First-principles data

Compound; Space group; Functional; Remark; Result
Fe-Ga compound Fe5Ga3; Cmmm; DFT-r2SCAN; -; net magnetic moment 1.56 μB per atom
ScGeSbTe4; Cm; DFT (LDA); doubtful: it includes the strain energy of another functional's geometry; formation energy -0.38 eV per atom
CoPd5; Cmmm; MEAM (force field); -; bulk modulus 233 GPa
Mg2Hg8SeS7Te2; C2; DFT-HSE06; doubtful: it includes the strain energy of another functional's geometry; energy of mixing from MgHg4S4Te and MgHg4Se4Te in the I-4m2 structure -4.112 meV/atom